DFT results

tetragonal Ca5Pd4Ag (#123) by GAM (remark: doubtful: it includes the strain energy of another functional's geometry) → energy of formation -0.43 eV/atom
MnFe5Ni4 (Pmmm) by DFT-r2SCAN (remark: doubtful) → energy of formation -0.03 eV/atom
orthorhombic Pd6CuAl2 (#69) by r2SCAN+D3(BJ)-ATM → energy of formation -0.62 eV/atom
Na4LiI5 (Immm) by DFT-PBEsol → energy of formation -1.40 eV/atom
V2CuGa (P21/m) by MACE-MPA-0 (machine-learned potential) → energy of formation -0.09 eV/atom
Hf2TaSe6 (R-3) by HSE06+D3(BJ) (remark: doubtful: it includes the strain energy of another functional's geometry) → energy of formation -1.27 eV/atom
triclinic Lu4Hf3O12 (#2) by DFT-PBEsol → energy of formation -3.61 eV/atom
MgCdHg2Se4 (P-1) by DFT-PBEsol → energy of formation -0.49 eV/atom
rhombohedral Pt4Cu (#166) by DFT-PBEsol → energy of formation -0.06 eV/atom
orthorhombic Ga2GeO5 (#58) by optB86b-vdW (remark: doubtful: it includes the strain energy of another functional's geometry) → energy of formation -1.94 eV/atom
rhombohedral NaTl2BiI6 (#146) by AM05 (remark: doubtful: it includes the strain energy of another functional's geometry) → energy of formation -0.75 eV/atom
monoclinic CdSbI (#11), 2D sheet, number of layers: 1 by r2SCAN+D3(BJ) → energy of formation -0.43 eV/atom
Hf2TiSi2 (C2/m) by DFT-HSE06 → energy of formation -0.75 eV/atom
orthorhombic CrCuMn2O4F4 (#71) by BEEF-vdW (remark: doubtful: it includes the strain energy of another functional's geometry) → energy of formation -1.84 eV/atom
GeAsSe (C2/m) by rVV10 → energy of formation -0.09 eV/atom
Rh6NiAl5 (Cmmm) by DFT-r2SCAN (remark: doubtful: it includes the strain energy of another functional's geometry) → energy of formation -1.00 eV/atom
cubic MgYCu2 (#225) by r2SCAN+D3(BJ)+SOC → energy of formation -0.17 eV/atom
monoclinic Hf2Te3 (#11) by DFT-PBEsol → energy of formation -0.79 eV/atom
monoclinic NaAg2Tl3S6 (#12) by PET-MAD-S 1.6 (machine-learned potential) → energy of formation -0.38 eV/atom
monoclinic Pb3S2Br2 (#12) by DFT-r2SCAN → energy of formation -0.89 eV/atom
orthorhombic Pd4Au3 (#71) by PET-MAD-S 1.6 (machine-learned potential) → energy of formation -0.07 eV/atom
rhombohedral CoPt3Se8 (#166) by DFT-HSE06 (remark: doubtful: it includes the strain energy of another functional's geometry) → energy of formation -0.42 eV/atom
hexagonal MnCrIr6 (#187) by DFT-HSE06 (remark: doubtful) → energy of formation -0.12 eV/atom
trigonal ZrTi3Se8 (#164) by r2SCAN+D3(BJ) → energy of formation -1.36 eV/atom